DFT results

[harmonic transition-state theory on r²SCAN+rVV10//rev-vdW-DF2] reaction Ru(EtCp)(dmpd)* → Ru(cyclo[C(CH2CH3)CCHCHCH])(dmpd)* + H* on Ru(10-15) precovered with 5.9 O per nm², 1.69 nm² cell, dmpd: 2,4-dimethylpentadienyl (remark: the same calculation in rev-vdW-DF2 missed its lab check on clean surfaces' barriers; the layer rearranges into a higher form than its reference, and a lower one may exist; the search may have missed a lower arrangement of the layer; may be too fast, as any rise to the separated fragments isn't counted): log10 of the forward rate constant in s⁻¹ at 200 °C = 3.7, log10 of the forward rate constant in s⁻¹ at 300 °C = 5.3, log10 of the forward rate constant in s⁻¹ at 400 °C = 6.5, common logarithm of the reaction probability per surface collision from the gas phase at 300 °C, layer blocking not included = 0.0
[harmonic transition-state theory on RPBE//rev-vdW-DF2] reaction Ru(CH3C(O)CHC(CH2)O)(acac)(CO)2* → Ru(acac)(CO)2* + CH3C(O)CHC(CH2)O* on Al/Ru-terminated RuAl(110), acac: acetylacetonate (remark: the barrier may be far too high, as the path may not begin at the reactant's lowest pose): log10 of the forward rate constant in s⁻¹ at 200 °C = 13.0, log10 of the forward rate constant in s⁻¹ at 300 °C = 13.1, log10 of the forward rate constant in s⁻¹ at 400 °C = 13.1, log₁₀(k_−1/s⁻¹), reverse step, per site with θ = 1 for each reacting adsorbate, T = 300 °C = 2.5
[harmonic transition-state theory on optB88-vdW//rev-vdW-DF2] reaction Al(acac)(CH3)2* → Al(acac)(CH3)* + CH3* on Al/Cu-terminated θ-CuAl2(101), acac: acetylacetonate (remark: the same calculation in rev-vdW-DF2 missed its lab check on barriers): log10 of the forward rate constant in s⁻¹ at 200 °C = 4.7, log10 of the forward rate constant in s⁻¹ at 300 °C = 6.0, log10 of the forward rate constant in s⁻¹ at 400 °C = 7.0, log₁₀(k_−1/s⁻¹), reverse step, per site with θ = 1 for each reacting adsorbate, T = 300 °C = 1.6, base-10 logarithm of the reactive sticking coefficient at 300 °C = -2.8
[harmonic transition-state theory on rev-vdW-DF2] reaction Ir(hfac)(CO)2* → Ir(CO)2* + hfac* on Ir(111) precovered with 7.4 Si per nm², 1.61 nm² cell, hfac: hexafluoroacetylacetonate (remark: this method missed its lab check on clean surfaces' barriers; the surface itself rearranges; only an estimate, as no saddle converged; may be too fast, as any rise to the separated fragments isn't counted): log10 of the forward rate constant in s⁻¹ at 200 °C = -1.6, log10 of the forward rate constant in s⁻¹ at 300 °C = 0.9, log10 of the forward rate constant in s⁻¹ at 400 °C = 2.7
[harmonic transition-state theory on r²SCAN+rVV10//rev-vdW-DF2] *MoOBr4 → *MoBr4 + *O on Mo5Si3(110) (Si-terminated) (remark: the same calculation in rev-vdW-DF2 missed its lab check on barriers; the barrier may be far too high, as the path may not begin at the reactant's lowest pose): log10 of the forward rate constant in s⁻¹ at 200 °C = 6.3, log10 of the forward rate constant in s⁻¹ at 300 °C = 7.5, log10 of the forward rate constant in s⁻¹ at 400 °C = 8.3, log₁₀(k_−1/s⁻¹), reverse step, per site with θ = 1 for each reacting adsorbate, T = 300 °C = 4.1, base-10 logarithm of the reactive sticking coefficient at 300 °C = 0.0
[harmonic transition-state theory on rev-vdW-DF2] reaction TiCpCl3* → TiCl3* + (Cp)* on Al-terminated γ-TiAl(110) precovered with 5.8 C2H5 per nm², simulation cell of 1.37 nm² in the surface plane (remark: this method missed its lab check on clean surfaces' barriers; the surface itself rearranges; the layer rearranges into a higher form than its reference, and a lower one may exist; may include a further rebuilding of the surface; only an estimate, as no saddle converged; may be too fast, as any rise to the separated fragments isn't counted): log10 of the forward rate constant in s⁻¹ at 200 °C = -27.8, log10 of the forward rate constant in s⁻¹ at 300 °C = -20.7, log10 of the forward rate constant in s⁻¹ at 400 °C = -15.7, common logarithm of the reaction probability per surface collision from the gas phase at 300 °C, layer blocking not included = -33.3
[harmonic transition-state theory on optB88-vdW//rev-vdW-DF2] surface reaction Si3H8(ad) → SiH3SiH2(ad) + SiH3(ad) on Si-terminated NiSi2(111) after deposition of 15.6 Si atoms/nm², simulation cell of 1.15 nm² in the surface plane (remark: the same calculation in rev-vdW-DF2 missed its lab check on clean surfaces' barriers): log10 of the forward rate constant in s⁻¹ at 200 °C = 0.1, log10 of the forward rate constant in s⁻¹ at 300 °C = 2.2, log10 of the forward rate constant in s⁻¹ at 400 °C = 3.6, base-10 logarithm of the reactive sticking coefficient at 300 °C = -9.7
[harmonic transition-state theory on rev-vdW-DF2] reaction NiCp2* → Ni(cyclo[CCHCHCHCH])(Cp)* + H* on Ni/Si-terminated NiSi(111) precovered with 3.9 I per nm², simulation cell of 1.54 nm² in the surface plane (remark: this method missed its lab check on clean surfaces' barriers; may be too fast, as any rise to the separated fragments isn't counted): log10 of the forward rate constant in s⁻¹ at 200 °C = 4.5, log10 of the forward rate constant in s⁻¹ at 300 °C = 6.2, log10 of the forward rate constant in s⁻¹ at 400 °C = 7.3
[harmonic transition-state theory on optB88-vdW//rev-vdW-DF2] reaction AlH3(N(CH3)3)* → AlH2(N(CH3)3)* + H* on Al-terminated D023-ZrAl3(110) (remark: the same calculation in rev-vdW-DF2 missed its lab check on barriers; only an estimate, as no saddle converged): log10 of the forward rate constant in s⁻¹ at 200 °C = 11.9, log10 of the forward rate constant in s⁻¹ at 300 °C = 12.0, log10 of the forward rate constant in s⁻¹ at 400 °C = 12.1, log₁₀(k_−1/s⁻¹), reverse step, per site with θ = 1 for each reacting adsorbate, T = 300 °C = 11.4, base-10 logarithm of the reactive sticking coefficient at 300 °C = 0.0
[harmonic transition-state theory on r²SCAN+rVV10//rev-vdW-DF2] formation of SiHI2* and H* from SiH2I2* on the Co/Si-terminated CoSi(100) slab with CO preadsorbed at a surface density of 3.4 nm⁻², simulation cell of 1.17 nm² in the surface plane (remark: the same calculation in rev-vdW-DF2 missed its lab check on clean surfaces' barriers; an adsorbed state may be short-lived; the slab's lower magnetic state isn't used): log10 of the forward rate constant in s⁻¹ at 200 °C = 10.7, log10 of the forward rate constant in s⁻¹ at 300 °C = 11.1, log10 of the forward rate constant in s⁻¹ at 400 °C = 11.5
[harmonic transition-state theory on rev-vdW-DF2] Al(CH3)3Cl + NiCl → Al(CH3)2Cl + Ni(CH3)Cl reaction with all species adsorbed on Al-terminated NiAl(100) (remark: this method missed its lab check on barriers; a bond is so stretched that an adsorbate may be little more than its pieces; the saddle has no imaginary mode on a rigid slab; close to its periodic image, so may depend on the cell's size): log10(k_f/s⁻¹) at 200 °C, per site at unit coverages = 6.3, log10(k_f/s⁻¹) at 300 °C, per site at unit coverages = 7.4, log10(k_f/s⁻¹) at 400 °C, per site at unit coverages = 8.3
[harmonic transition-state theory on RPBE//rev-vdW-DF2] Ti(CH3)Cl3* → Ti(CH2)Cl3* + H* over Si-terminated C54-TiSi2(111) in the presence of 17.6 H per nm², simulation cell of 1.36 nm² in the surface plane (remark: the surface itself rearranges; the layer rearranges into a higher form than its reference, and a lower one may exist; it may split as it lands; the layer has a lower arrangement that the search missed; the search may have missed a lower arrangement of the layer; may include a further rebuilding of the surface; may be too fast, as any rise to the separated fragments isn't counted; the reactant is unbound in this method, so this means little): log10 of the forward rate constant in s⁻¹ at 200 °C = -2.0, log10 of the forward rate constant in s⁻¹ at 300 °C = 0.6, log10 of the forward rate constant in s⁻¹ at 400 °C = 2.5
[harmonic transition-state theory on r²SCAN+rVV10//rev-vdW-DF2] the reaction CH3CH2I* → CH2CH2I* + H* on Rh(111) precovered with 1.9 acac per nm², 1.57 nm² cell, acac: acetylacetonate (remark: the same calculation in rev-vdW-DF2 missed its lab check on clean surfaces' barriers; the slab's lower magnetic state isn't used): log10 of the forward rate constant in s⁻¹ at 200 °C = 3.9, log10 of the forward rate constant in s⁻¹ at 300 °C = 5.4, log10 of the forward rate constant in s⁻¹ at 400 °C = 6.4
[harmonic transition-state theory on rev-vdW-DF2] reaction Al(iPr-amd)(C2H5)* → Al(C2H5)* + iPr-amd* on Al/Cu-terminated η2-CuAl(001) (axes b < c < a), iPr-amd: N,N'-diisopropylacetamidinate (remark: this method missed its lab check on barriers; a much lower path may exist): log10 of the forward rate constant in s⁻¹ at 200 °C = 1.3, log10 of the forward rate constant in s⁻¹ at 300 °C = 3.7, log10 of the forward rate constant in s⁻¹ at 400 °C = 5.4, log₁₀(k_−1/s⁻¹), reverse step, per site with θ = 1 for each reacting adsorbate, T = 300 °C = 4.5
[harmonic transition-state theory on r²SCAN+rVV10//rev-vdW-DF2] splitting of Hf(HI)NI2* into HfNI2* + HI* on the mixed hafnium/nitrogen-terminated HfN(100) surface (remark: the same calculation in rev-vdW-DF2 missed its lab check on barriers; freeing the products takes more than this barrier; a reactant or product has no intact minimum): log10 of the forward rate constant in s⁻¹ at 200 °C = 10.5, log10 of the forward rate constant in s⁻¹ at 300 °C = 10.9, log10 of the forward rate constant in s⁻¹ at 400 °C = 11.1
[harmonic transition-state theory on rev-vdW-DF2] CoH(PF3)4(ads) → CoH(PF3)3(ads) + PF3(ads) on Co(0001) (remark: this method missed its lab check on barriers; it probably has a faster way to split; the saddle is mainly another motion than the bond's breaking): log10 of the forward rate constant in s⁻¹ at 200 °C = 6.8, log10 of the forward rate constant in s⁻¹ at 300 °C = 7.7, log10 of the forward rate constant in s⁻¹ at 400 °C = 8.4, log₁₀(k_−1/s⁻¹), reverse step, per site with θ = 1 for each reacting adsorbate, T = 300 °C = -12.1, base-10 logarithm of the reactive sticking coefficient at 300 °C = -5.4
[harmonic transition-state theory on RPBE//rev-vdW-DF2] elementary step CH2* → CH* + H* at the Co/Si-terminated (110) surface of CoSi2 (remark: a much lower path may exist): log10 of the forward rate constant in s⁻¹ at 200 °C = 0.5, log10 of the forward rate constant in s⁻¹ at 300 °C = 2.7, log10 of the forward rate constant in s⁻¹ at 400 °C = 4.3, log₁₀(k_−1/s⁻¹), reverse step, per site with θ = 1 for each reacting adsorbate, T = 300 °C = 6.0
[harmonic transition-state theory on optB88-vdW//rev-vdW-DF2] reaction MoH2(EtCp)2* → MoH(EtCp)2* + H* on Mo(110) precovered with 9.1 H per nm², simulation cell of 1.75 nm² in the surface plane (remark: the same calculation in rev-vdW-DF2 missed its lab check on clean surfaces' barriers; an adsorbate's ring lies on the surface, and has nearly left its metal; may be too fast, as any rise to the separated fragments isn't counted): log10 of the forward rate constant in s⁻¹ at 200 °C = 10.3, log10 of the forward rate constant in s⁻¹ at 300 °C = 10.8, log10 of the forward rate constant in s⁻¹ at 400 °C = 11.1
[harmonic transition-state theory on optB88-vdW//rev-vdW-DF2] Br transfer from adsorbed MoBr3 to the Mo/Si-terminated tetragonal MoSi2(110) surface to give MoBr2* and Br* (remark: the same calculation in rev-vdW-DF2 missed its lab check on barriers; no saddle, and the path may rise further): log10 of the forward rate constant in s⁻¹ at 200 °C = 11.7, log10 of the forward rate constant in s⁻¹ at 300 °C = 11.8, log10 of the forward rate constant in s⁻¹ at 400 °C = 11.9, log₁₀(k_−1/s⁻¹), reverse step, per site with θ = 1 for each reacting adsorbate, T = 300 °C = 12.3
[harmonic transition-state theory on optB88-vdW//rev-vdW-DF2] surface reaction SiH3N(C(CH3)(NCH(CH3)2))(CH(CH3)2)(ads) → iPr-AMD(ads) + SiH3(ads) on δ-Ni2Si(100) with Ni termination (lattice parameters b < a < c), iPr-amd: N,N'-diisopropylacetamidinate (remark: the same calculation in rev-vdW-DF2 missed its lab check on barriers; a lower, chelated state may have been missed; it probably has a faster way to split): log10 of the forward rate constant in s⁻¹ at 200 °C = 1.0, log10 of the forward rate constant in s⁻¹ at 300 °C = 3.0, log10 of the forward rate constant in s⁻¹ at 400 °C = 4.4
[harmonic transition-state theory on r²SCAN+rVV10//rev-vdW-DF2] the reaction NO* → N* + O* on Al-terminated Ni2Al3(10-11) (remark: the same calculation in rev-vdW-DF2 missed its lab check on barriers): log10 of the forward rate constant in s⁻¹ at 200 °C = 12.3, log10 of the forward rate constant in s⁻¹ at 300 °C = 12.4, log10 of the forward rate constant in s⁻¹ at 400 °C = 12.5, log₁₀(k_−1/s⁻¹), reverse step, per site with θ = 1 for each reacting adsorbate, T = 300 °C = -20.5
[harmonic transition-state theory on RPBE//rev-vdW-DF2] Ta(CH3)3Cl2(ads) → Ta(CH2)(CH3)2Cl2(ads) + H(ads) on Al3Ta(110) (Al termination, Ta precoverage 17.9 nm⁻²), simulation cell of 1.4 nm² in the surface plane (remark: it may split as it lands; may be too fast, as any rise to the separated fragments isn't counted): log10 of the forward rate constant in s⁻¹ at 200 °C = 11.9, log10 of the forward rate constant in s⁻¹ at 300 °C = 12.2, log10 of the forward rate constant in s⁻¹ at 400 °C = 12.3
[harmonic transition-state theory on optB88-vdW//rev-vdW-DF2] the reaction CH3OH* → CH3* + OH* on Si-terminated ZrSi2(021) (axes c < a < b) (remark: the same calculation in rev-vdW-DF2 missed its lab check on barriers; a lower path, on which other bonds change too, may exist): log10 of the forward rate constant in s⁻¹ at 200 °C = 0.5, log10 of the forward rate constant in s⁻¹ at 300 °C = 2.8, log10 of the forward rate constant in s⁻¹ at 400 °C = 4.4, log₁₀(k_−1/s⁻¹), reverse step, per site with θ = 1 for each reacting adsorbate, T = 300 °C = -16.6, base-10 logarithm of the reactive sticking coefficient at 300 °C = -7.0
[harmonic transition-state theory on r²SCAN+rVV10//rev-vdW-DF2] decomposition of surface-bound CH3CHCH2 to surface-bound CH2CHCH2 and hydrogen adatom on Pt(111) (remark: the same calculation in rev-vdW-DF2 missed its lab check on barriers): log10 of the forward rate constant in s⁻¹ at 200 °C = 6.3, log10 of the forward rate constant in s⁻¹ at 300 °C = 7.4, log10 of the forward rate constant in s⁻¹ at 400 °C = 8.2, log₁₀(k_−1/s⁻¹), reverse step, per site with θ = 1 for each reacting adsorbate, T = 300 °C = 4.2, base-10 logarithm of the reactive sticking coefficient at 300 °C = 0.0
[harmonic transition-state theory on RPBE//rev-vdW-DF2] Si(CH3)3(N(C(CH3)(NCH3))(CH3))* → Si(CH3)2(N(C(CH3)(NCH3))(CH3))* + CH3* on Ni(111) (remark: the reactant is unbound in this method, so this means little): log10 of the forward rate constant in s⁻¹ at 200 °C = 1.3, log10 of the forward rate constant in s⁻¹ at 300 °C = 3.2, log10 of the forward rate constant in s⁻¹ at 400 °C = 4.6
[harmonic transition-state theory on optB88-vdW//rev-vdW-DF2] the reaction Si2H6* + F* → SiH3SiH2* + HF* on Ru/Si-terminated CsCl-type RuSi(110) precovered with 12.3 F per nm², 0.97 nm² cell (remark: the same calculation in rev-vdW-DF2 missed its lab check on clean surfaces' barriers; the surface itself rearranges; the layer rearranges into a lower form than its reference; an adsorbed state may be short-lived; it may split as it lands; the layer has a lower arrangement that the search missed; may include a further rebuilding of the surface; only an estimate, as no saddle converged): log10(k_f/s⁻¹) at 200 °C, per site at unit coverages = -5.3, log10(k_f/s⁻¹) at 300 °C, per site at unit coverages = -2.6, log10(k_f/s⁻¹) at 400 °C, per site at unit coverages = -0.7
[harmonic transition-state theory on r²SCAN+rVV10//rev-vdW-DF2] the reaction SiF2N(CH3)2* → SiFN(CH3)2* + F* on Si-terminated HfSi(210) (axes b < c < a) (remark: the same calculation in rev-vdW-DF2 missed its lab check on barriers): log10 of the forward rate constant in s⁻¹ at 200 °C = 9.1, log10 of the forward rate constant in s⁻¹ at 300 °C = 9.8, log10 of the forward rate constant in s⁻¹ at 400 °C = 10.3, log₁₀(k_−1/s⁻¹), reverse step, per site with θ = 1 for each reacting adsorbate, T = 300 °C = 7.8
[harmonic transition-state theory on RPBE//rev-vdW-DF2] reaction Pt(CH3)3(Cp)* → Pt(CH3)3* + (Cp)* on Si-terminated PtSi(011) (axes b < a < c) precovered with 3.8 N(CH3)2 per nm², simulation cell of 1.58 nm² in the surface plane (remark: DFT didn't follow the whole path; may be too fast, as any rise to the separated fragments isn't counted; the reactant is unbound in this method, so this means little): log10 of the forward rate constant in s⁻¹ at 200 °C = -12.4, log10 of the forward rate constant in s⁻¹ at 300 °C = -8.2, log10 of the forward rate constant in s⁻¹ at 400 °C = -5.2
[harmonic transition-state theory on rev-vdW-DF2] surface reaction HCN(a) → CH(a) + N(a) on the Si termination of tetragonal WSi2(112) in the presence of 12.1 preadsorbed N atoms per nm², simulation cell of 1.24 nm² in the surface plane (remark: this method missed its lab check on clean surfaces' barriers; the surface itself rearranges; the layer rearranges into a lower form than its reference; the layer has a lower arrangement that the search missed; the barrier may be too high, as the path starts above the reactants' lowest state; the saddle has no imaginary mode on a rigid slab; counts from the reactant's rearranged layer; the top may be too high, as its layer is in a higher form than the reactant's; may include a further rebuilding of the surface; a lower path, on which other bonds change too, may exist; the barrier may be too low, as DFT didn't follow the whole path): log10 of the forward rate constant in s⁻¹ at 200 °C = -6.6, log10 of the forward rate constant in s⁻¹ at 300 °C = -3.2, log10 of the forward rate constant in s⁻¹ at 400 °C = -0.8
[harmonic transition-state theory on rev-vdW-DF2] the reaction TaBr5* → TaBr4* + Br* on Si-terminated TaSi2(10-12) precovered with 6.5 Br per nm², 1.53 nm² cell (remark: this method missed its lab check on clean surfaces' barriers; only an estimate, as no saddle converged; may be too fast, as any rise to the separated fragments isn't counted): log10 of the forward rate constant in s⁻¹ at 200 °C = -2.5, log10 of the forward rate constant in s⁻¹ at 300 °C = 0.1, log10 of the forward rate constant in s⁻¹ at 400 °C = 2.0, common logarithm of the reaction probability per surface collision from the gas phase at 300 °C, layer blocking not included = -13.6
[harmonic transition-state theory on rev-vdW-DF2] the reaction AlCl3* → AlCl2* + Cl* on Al/Sc-terminated Al3Sc(111) precovered with 5.2 I per nm², 1.16 nm² cell (remark: this method missed its lab check on clean surfaces' barriers; the saddle has no imaginary mode on a rigid slab; the layer rearranges into a higher form than its reference, and a lower one may exist; may be too fast, as any rise to the separated fragments isn't counted): log10 of the forward rate constant in s⁻¹ at 200 °C = 8.9, log10 of the forward rate constant in s⁻¹ at 300 °C = 9.5, log10 of the forward rate constant in s⁻¹ at 400 °C = 10.0
[harmonic transition-state theory on optB88-vdW//rev-vdW-DF2] reaction W(C6H6)* → W(cyclo[CCHCHCHCHCH])* + H* on W(110) (remark: the same calculation in rev-vdW-DF2 missed its lab check on barriers; an adsorbate's ring lies on the surface, and has nearly left its metal): log10 of the forward rate constant in s⁻¹ at 200 °C = 5.4, log10 of the forward rate constant in s⁻¹ at 300 °C = 6.8, log10 of the forward rate constant in s⁻¹ at 400 °C = 7.8, log₁₀(k_−1/s⁻¹), reverse step, per site with θ = 1 for each reacting adsorbate, T = 300 °C = 1.5